Computed values

1. Pd2Te3 (space group R-3m, no. 166): DFT-r2SCAN unit-cell edge length a 4.061 Å, unit cell dimension c 50.74 Å, calculated density 8.188 g cm⁻³, mean nearest-neighbour distance 2.680 Å, shortest nearest-neighbor distance 2.635 Å
2. MnCo4Ge6 (space group I-42m, no. 121): DFT-r2SCAN unit-cell edge length a 6.079 Å, unit cell dimension c 8.579 Å
3. Rb2PdF3Cl (space group Amm2, no. 38): DFT-HSE06 unit-cell edge length a 3.867 Å, b-axis length 10.01 Å, unit cell dimension c 8.509 Å, calculated density 3.727 g cm⁻³, mean nearest-neighbour distance 2.280 Å, shortest nearest-neighbor distance 1.965 Å
4. KFeAs (space group P4/nmm, no. 129): DFT-PBEsol unit-cell edge length a 3.844 Å, unit cell dimension c 10.49 Å
5. KNaPtTe2 (space group Cmc21, no. 36), point defect Cl(Te) (7-fold site), 1/12 substitution: DFT-r2SCAN unit-cell edge length a 3.992 Å, b-axis length 12.09 Å, unit cell dimension c 12.37 Å, mean distance between the dopant and its 2 nearest neighbours 2.894 Å, ΔV/V (per-atom volumes) -1.464 %
6. omega-WB2, point defect Ag(W), 1/16 substitution: DFT-r2SCAN unit-cell edge length a 3.017 Å, unit cell dimension c 14.03 Å, mean distance between the dopant and its 10 nearest neighbours 2.450 Å, ΔV/V (per-atom volumes) 0.878 %
7. Ba6Ag5Ga (space group C2/m, no. 12): DFT-r2SCAN unit-cell edge length a 10.03 Å, b-axis length 17.28 Å, unit cell dimension c 5.761 Å
8. In3GaSb4 (space group I-42m), B substituting for Ga, 1 in 4: DFT-r2SCAN unit-cell edge length a 6.405 Å, unit cell dimension c 12.71 Å, mean distance between the dopant and its 4 nearest neighbours 2.363 Å, ΔV/V (per-atom volumes) -2.699 %
9. ZnTe (space group P6422, no. 181), point defect Au(Zn), 1/12 substitution: DFT-r2SCAN unit-cell edge length a 4.310 Å, unit cell dimension c 9.665 Å, mean distance between the dopant and its 4 nearest neighbours 2.751 Å, ΔV/V (per-atom volumes) 0.298 %
10. InAl3N3P (space group P3m1), Se substituting for P, 1 in 4: DFT-r2SCAN unit-cell edge length a 3.388 Å, unit cell dimension c 11.28 Å, mean distance between the dopant and its 4 nearest neighbours 2.393 Å, ΔV/V (per-atom volumes) 0.904 %
11. Sn4Bi2P (space group R-3m): DFT-r2SCAN unit-cell edge length a 4.303 Å, unit cell dimension c 37.71 Å
12. Ta2WMoN4 (space group P3m1, no. 156), point defect P(N) (next to 6 Ta), 1/16 substitution: DFT-r2SCAN unit-cell edge length a 2.922 Å, unit cell dimension c 11.67 Å, mean distance between the dopant and its 6 nearest neighbours 2.353 Å, ΔV/V (per-atom volumes) 3.370 %